{"compound": "diamond (C)", "method": "HSE06@PBE", "computed min. direct gap [eV]": 6.925, "observed": "smallest direct gap 7.12 eV (diamond, natural diamond, onset of direct absorption, optical absorption)"}
{"compound": "K2PtH4", "space_group": "I4/mmm", "method": "PBE0@PBE", "computed min. direct gap [eV]": 4.676}
{"compound": "Cd3Zn2S3Se2", "space_group": "R3m", "method": "r²SCAN+D3(BJ)", "computed min. direct gap [eV]": 1.213}
{"compound": "zinc-blende GaN", "space_group": "F-43m, #216", "method": "HSE06@PBE", "computed min. direct gap [eV]": 3.015, "observed": "band gap 3.3 eV (zincblende, 0 K, direct)"}